Computed values

[DFT-r2SCAN] monoclinic Ge3SiO8 (space group P2), +1% biaxial strain in the (001) plane: CBM effective mass = 0.28 m_e
[DFT-PBE] tetragonal W3MoO12 (tungsten molybdenum oxide) (space group P4), -3% uniaxial strain along [001], other dimensions held: CBM effective mass = 0.24 m_e
[rev-vdW-DF2] Sn3SSe5 (space group P3m1): CBM effective mass = 0.28 m_e
[DFT-r2SCAN] monoclinic KLiMn3O6 (potassium lithium manganese oxide) (space group C2), at 12 GPa (remark: doubtful): CBM effective mass = 2.56 m_e
[PW91] monoclinic Ga2AlAs3 (gallium aluminum arsenide) (space group Cm), -1.5% uniaxial strain along [100], other dimensions held: CBM effective mass = 0.04 m_e
[DFT-r2SCAN] SnSi2CO8 (space group C2): CBM effective mass = 0.65 m_e
[optB88-vdW] BaH2 (space group Pnma): CBM effective mass = 0.62 m_e
[DFT-PBEsol] monoclinic Mg3S2Se (space group Cm): CBM effective mass = 0.23 m_e
[DFT-PBEsol] orthorhombic Ta2S5 (tantalum sulfide) (space group Pmmn): CBM effective mass = 0.77 m_e
[DFT-PBEsol] monoclinic Si2GeO6 (space group C2), -1% biaxial strain in the (001) plane: CBM effective mass = 0.52 m_e
[DFT-PBEsol] orthorhombic ZrGeO4 (zirconium orthogermanate) (space group Cmmm): CBM effective mass = 0.37 m_e
[DFT (LDA)] rhombohedral TiSi3O8 (space group R3m) (remark: doubtful: the result may have an error that comes from the set-up or the analysis): CBM effective mass = 4.48 m_e
[rev-vdW-DF2] orthorhombic InI (indium monoiodide) (space group Cmcm), +1.6% uniaxial strain along [010], other dimensions held: CBM effective mass = 0.23 m_e
[MS2] BaCaZr2O6 (space group I-42m): CBM effective mass = 0.97 m_e
[PBEsol+D3] monoclinic CaBeO4 (calcium beryllium oxide) (space group P2_1/c): CBM effective mass = 1.38 m_e
[optB88-vdW] monoclinic CuScCl4 (copper scandium chloride) (space group P2/m), on the lattice of CuInCl4 (remark: doubtful): CBM effective mass = 1.82 m_e
[DFT-PBEsol] SrPb2Zr2Nb2O12 (space group R-3m): CBM effective mass = 0.53 m_e
[RPBE] monoclinic Ba2LaNbO6 (barium lanthanum niobium oxide) (space group C2/m), -1% biaxial strain in the (001) plane: CBM effective mass = 0.78 m_e
[DFT-PBEsol] tetragonal PdNaPSe4 (space group I4/mcm), -1% biaxial strain in the (100) plane: CBM effective mass = 0.38 m_e
[DFT-PBEsol] rhombohedral LiKO8I2 (space group R-3m), at 5 GPa: CBM effective mass = 0.41 m_e
[DFT-PBEsol] scheelite hafnium germanate, +3% biaxial strain in the (001) plane (remark: doubtful): CBM effective mass = 0.76 m_e
[DFT (LDA)] Ge2Y2Te5 (space group P-3m1): CBM effective mass = 0.17 m_e
[DFT-PBE] tetragonal Sr2ZrTiO6 (strontium zirconium titanium oxide) (space group P4/mcc) (remark: doubtful): CBM effective mass = 0.83 m_e
[DFT-r2SCAN] tetragonal HfWO5 (hafnium tungsten oxide) (space group I4mm): CBM effective mass = 0.48 m_e